Computed values

When a regular Hf atom (as a self-trapping site) near the interface of amorphous HfO2 on amorphous SiO2 (1.7 Å into the amorphous HfO2 from interface 1, at a site bonded to 6 O) is calculated with HISS (remark: one site in one model; shallow levels aren't counted), the thermodynamically stable charge state with EF at the valence band maximum of amorphous HfO₂ is 0.00 e and the stable defect charge for the Fermi level at the bottom of the conduction band of amorphous HfO₂ is -2 e.

We ran HSE06 hybrid DFT on H_i near the a-HfO₂/a-Al₂O₃ interface (amorphous Al₂O₃ layer, 1.9 Å away from interface 2, bonded to 1 oxygen when the charge is +1 and to 2 hafnium when it is -1) (remark: one site in one model; shallow levels aren't counted; its depth differs with its charge) and found that its thermodynamically stable charge state with EF at the valence band maximum of amorphous HfO₂ is 1 e and its stable defect charge for the Fermi level at the bottom of the conduction band of amorphous HfO₂ is -1 e.